Simulation summary

We ran r²SCAN+rVV10 on a metal-ferroelectric-metal stack of (111)-oriented Pca2_1 Hf0.5Zr0.5O2 and Pt(111) electrodes at zero bias (6 cation planes thick, ordered alloy, fcc Pt strained to fit the film, abrupt single-domain model, polarization counted from cubic fluorite, with La in place of all the outermost cations and 1/2 O removed for each outermost cation at its top interface, polarized away from the top interface) (remark: not checked against measurements) and found that its out-of-plane polarization in the film's middle as a share of the bulk's is 68 %.
When a shorted capacitor of polar (Pca21) Hf0.5Zr0.5O2 (001) between Ti-ended TiN(111) electrodes (8 cation planes thick, ordered alloy, rock-salt TiN strained to fit the film, abrupt single-domain model, polarization counted from cubic fluorite, with Ta in place of all the outermost cations and 1/2 O added for each outermost cation at its top interface, polarized toward the top interface) is calculated with r²SCAN+rVV10 (remark: not checked against measurements), the out-of-plane polarization in the film's middle as a share of the bulk's is 103 %.
We ran r²SCAN+rVV10 on a short-circuited Mo(110)/wurtzite Al0.67Sc0.33N(0001)/Mo(110) capacitor (8 cation planes thick, ordered alloy with zigzag chains of the rarer cation, bcc Mo strained to fit the film, single domain, with 1/3 O added for each outermost cation at its top interface, polarized away from the top interface) (remark: not checked against measurements; an interface reacted) and found that its out-of-plane polarization in the film's middle as a share of the bulk's is 101 %.
When a shorted capacitor of tetragonal (P4mm) PbZr0.5Ti0.5O3 (001) between LaO-ended LaNiO3(001) electrodes (17 cation planes thick, ending in (Zr,Ti)O2, ordered alloy, cubic perovskite LaNiO3 strained to fit the film, abrupt single-domain model) is calculated with r²SCAN+rVV10 (remark: not checked against measurements; the electrode is strained by up to 5.1%; carriers spilled into the film in r2SCAN+rVV10, so barriers and fields reflect a pinned band edge, not the interface), the out-of-plane polarization in the film's middle as a share of the bulk's is 82 %.
We ran r²SCAN+rVV10 on a short-circuited Nb(110)/wurtzite GaN(0001)/Nb(110) capacitor (thickness 8 cation planes, bcc Nb lattice-matched to the film, single-domain) (remark: not checked against measurements; an electrode reconstructed; an interface reacted; a band edge is near the Fermi level in r2SCAN+rVV10, so carriers may spill into the film) and found that its out-of-plane polarization in the film's middle as a share of the bulk's is 101 %.